formula  system  method  remark  result
cubic (zinc-blende) ZnS(110) with a 1:1 H2S:top-layer Zn ratio, one third of the H2S split to SH + H  Br atom (bonded to Zn of the surface; accepting 2 H bonds from S) of reacted HBr (split into Br (on Zn) and H (on S)), adsorbed at a surface density of 0.82 × 10¹⁴ per cm²  r2SCAN+rVV10  the surface is metastable, as it has a lower form; other products may be lower  interatomic distance of the Br-Zn bond (adsorbate to substrate) 2.44 angstrom; d_min(H···A) for H-bonds accepted from S 2.23 angstrom; vertical position with respect to the top non-H surface atom prior to adsorption 0.0 angstrom
Al(CH3CH(CH2)CH3)3 adsorbed on Al-terminated θ-CuAl2(001) precovered with 1.6 dmap per nm²  1.83 nm² cell, dmap: 1-dimethylamino-2-propoxide  rev-vdW-DF2  this method missed its lab check on clean surfaces; the layer rearranges into a higher form than its reference, and a lower one may exist; an adsorbed state may be short-lived; it may split as it lands  adsorption energy E_ads (negative = bound) -1.04 eV; change in adsorption energy relative to the clean surface (positive = weaker binding) 0.28 eV
clean InAs(110) surface  neutral Mg atom on In's site, surface cell area 1.57 nm²  rev-vdW-DF2//r2SCAN+rVV10  r2SCAN+rVV10 missed its lab check  surface segregation energy from the 6th atomic layer, negative if favorable 0.28 eV; E_seg(6→2), negative = favourable 0.08 eV; total-energy difference E_3rd layer − E_6th layer 0.03 eV; segregation energy from the sixth to the fourth atomic layer, negative if favourable 0.00 eV
bare Ir(111) surface  O atom (in Cl2MoO; bonded to Mo, and to Ir of the surface) of the adsorbed product of the step MoO2Cl2 → MoOCl2* + O*, adsorbed at a surface density of 0.98 × 10¹⁴ per cm²  PBEsol ΔSCF on r2SCAN+rVV10 geometries  its lab check passed, but had no case like this; the product may have lower forms  O 1s binding energy (referenced to the Fermi level, calibrated to one measured line) 530.53 eV